First-principles data

gallium nitride (GaN) (P63mc, hexagonal), wurtzite, uniaxial tension along [10-10], all other stress components relaxed / r2SCAN meta-GGA (remark: not checked against measurements) / nominal tensile strain at the stress maximum 17.5 %
diamond cubic silicon, Au on a lattice site next to C on a lattice site (Au_Si–C_Si), net magnetization 1 μB (q = 0), 2 μB (q = -1) / DD-r2SCAN (remark: the spin is unsure; from an extrapolated curve; such barriers missed their lab check, and real ones can be far lower) / height of the crossing point above the initial-state minimum in the configuration coordinate diagram, hole capture at q = -1 0.63 eV
Ir(111) slab with a p(2×2) array of O adatoms in threefold fcc positions (¼ monolayer), surface Ir atom (bonded to 9 Ir, and to Cl of the adsorbate; 1.2 Å below the adsorbate-free surface's top heavy atom) beside reacted SiMe3Cl (split into C3H9Si (on O) and Cl (on Ir)), adsorbate coverage of 0.98 per nm² / r2SCAN ΔSCF on r2SCAN+rVV10 geometries (remark: its lab check passed, but had no case like this; other products may be lower) / Ir 4f7/2 core-electron binding energy (CEBE) from EF on a scale anchored to one measured line 60.56 eV / ΔEB(Ir 4f7/2) relative to the substrate line -0.25 eV / Ir 4f7/2 CLS in the initial-state approximation, relative to the substrate peak -0.29 eV / core-hole screening contribution to the Ir 4f7/2 BE shift relative to the substrate signal 0.04 eV
BN (F-43m), interstitial As / HSE06 hybrid DFT (remark: the guest may have taken a host atom's site) / shortest As–N bond length, q = +3 1.76 angstrom / shortest As–N bond length, q = +1 1.77 angstrom / shortest As–B bond length, q = 0 1.83 angstrom / shortest As–B bond length, q = -1 1.83 angstrom
germanium (Ge) (Fd-3m, cubic), Ga on Ge's site at the coherent twin boundary on (111), 0 charge state, its own carrier present, heavy-doping regime / r2SCAN (VASP) / ΔV_rel at a site remote from the fault plane 0.2 Å3
clean TiN (100) facet, reaction [C4H9O3P]H* + HfCl4 → [C4H9O3P]HfCl3* + HCl at a full inhibitor layer of butylphosphonic acid (bound by BuPO3H2 → PC4H10O3* + ½ H2; 5.6 per nm²), 1.78 nm² periodic slab, gas held at 10 Pa / transition-state theory on rev-vdW-DF2//r2SCAN+rVV10 (remark: not checked against measurements; from a constrained structure, not a true saddle; with estimated vibrations) / log10 of the reaction probability at 250 °C -52.4
zinc-blende GaAs (F-43m), interstitial La, in the lowest form on its migration path / HSE06 hybrid DFT (remark: the same calculation in r2SCAN missed its lab check) / principal value of the isotropic elastic dipole tensor, P, for q = +3 and EF = E_VBM (positive = expansive) 21.4 eV
an adatom of S on free-standing monolayer WS2 (2H) under 2% biaxial tension / HSE06 hybrid DFT / most stable charge state for EF at midgap 0.00 e / sole stable charge state 0.00 e
gas-phase dissociative ionization e⁻ + PhOMe → C7H7O⁺ (SMILES [CH2]Oc1ccccc1) + H + 2 e⁻, parent molecule: anisole / PBE0-D3(BJ)//ωB97X-D3(BJ) / thermochemical threshold at 0 K 10.95 eV
gaseous HNO3, name: nitric acid / ωB97M-V without VV10//ωB97X-D3(BJ) / μ_tot 2.38 D / static isotropic electronic polarizability α_iso 3.81 Å3
reorganized form of the bare monoclinic HfO2 (001) facet after HF adsorption to a coverage of 8.5 nm⁻², in-plane supercell area: 1.05 nm2 / r2SCAN+rVV10 (remark: a rebuilt layer, which a real surface needn't reach; from a provisional projection) / initial-state average ICOHP of the back bonds to O left unbroken, for surface Hf that gains 2 added F neighbors -5.44 eV / final-state average ICOHP of the unbroken back bonds to O of surface Hf atoms having 2 added F neighbours -4.37 eV
rhodium (Rh) (Fm-3m, cubic), free-standing 1.1 nm thick (111) film, 5 atomic planes, ordered array of 8 F adatoms per nm² on the upper surface, at 300 K, current flow in the [10-1] direction / PBEsol on rescaled r2SCAN geometries (remark: not checked against measurements) / ballistic electrical conductance per unit width with a rigid -0.2 eV shift of the Fermi level 23.4 G₀/nm / ballistic electrical conductance per unit width with a rigid -0.1 eV shift of the Fermi level 23.3 G₀/nm / ballistic electrical conductance per unit width with a rigid +0.1 eV shift of the Fermi level 20.9 G₀/nm / ballistic electrical conductance per unit width with a rigid +0.2 eV shift of the Fermi level 21.3 G₀/nm
SiH3/CoSi2(111) adsorption system, bare substrate with Si-Co-Si trilayer termination, molecular adsorbate, areal density 0.91 nm⁻² / rev-vdW-DF2 / shortest bond length between an Si atom of the adsorbate and an Co atom of the surface 2.24 angstrom
splitting of chemisorbed SiH3Cl into adsorbed SiH3 and a chlorine adatom on Si-terminated C54-type TiSi2(111) / harmonic transition-state theory on r2SCAN+rVV10//rev-vdW-DF2 (remark: the same calculation in rev-vdW-DF2 missed its lab check on barriers) / log10 of the reverse reaction rate per site in s⁻¹ at unit coverages and 300 °C 6.9 / log₁₀ of the surface reaction probability per collision from the gas phase at 300 °C -3.5
elementary step cyclo[CH(SiI2)CHCHCHCH]* → C5H5* + SiI2* on hexagonal MoSi2(10-11) (Si termination) / rev-vdW-DF2 (remark: this method missed its lab check; the surface itself rearranges) / forward activation barrier from the adsorbed reactant 0.84 eV
otherwise H-covered GaN(0001), reaction NH2* + H* → NH3(g) (recombinative desorption) at two neighbouring top atoms (Sc-NH2 and Ga-H), H on three top atoms in four, 1.05 nm² cell / r2SCAN+rVV10 (remark: the surface rearranged as it relaxed) / net charge of the reacting Ga atom from Bader analysis of the transition state 0.97 e / net charge of the reacting Sc atom from Bader analysis of the transition state 1.94 e / net charge of the reacting H atom from Bader analysis of the transition state 0.08 e / net charge of the reacting N atom from Bader analysis of the transition state -1.25 e